* brownmillerite Ca$_2$Al$_2$O$_5$(011): r2SCAN meta-GGA (remark: may be polar) surface energy 1.7 J/m2
* Cu$_2$SnSe$_2$S(010) (space group Cc, monoclinic): r2SCAN meta-GGA surface energy 0.4 J/m2
* PdSe$_2$I$_6$(001) (space group P$\bar{1}$, triclinic): r2SCAN+rVV10 surface energy 0.1 J/m2
* MgPt$_7$(110) (space group Fm$\bar{3}$m, cubic): r2SCAN meta-GGA surface energy 1.9 J/m2